Crystal & Case & Theory & Remark & Transition level above valence band of monolayer WS2 (0/-1) [eV] \\
\hline
interstitial O near the interface of amorphous HfO2 on monolayer WS2 & 0.1 Å into the monolayer WS2 from interface 1, bonded to 1 S at charge 0, bonded to 1 H + 1 Hf at charge -2 & HISS & one site in one model; a metastable level in HSE06; the same calculation in HSE06 missed its lab check & 2.04 \\